WTi3Si4 (space group Pm)
functional: DFT (PBE)
distance from titanium to the closest atom in its first coordination shell: 2.536 Å
longest Ti–neighbour distance in the first coordination sphere: 2.749 Å